First-principles data

[DFT (r2SCAN)] In6N2P2SbAs [P1]: average volume per atom = 23.5 Å3/atom
[AM05] ZrSnNa2SeS3 [Pm]: average volume per atom = 22.4 Å3/atom
[BEEF-vdW] intermetallic Ca3Zn [P-6m2]: elastic stiffness constant C33 = 40.00 GPa, elastic stiffness constant C44 = 8.24 GPa, ν_VRH = 0.346, polycrystalline longitudinal sound velocity = 3.610 km s⁻¹, transverse sound velocity vt of the polycrystalline aggregate = 1.753 km s⁻¹, Debye temperature from elastic constants = 176.6 K
[DFT (r2SCAN)] MgO [Fm-3m], -0.8% uniaxial strain along [110]: lowest ω_opt(Γ) (< 0 if imaginary) = 389.6 cm⁻¹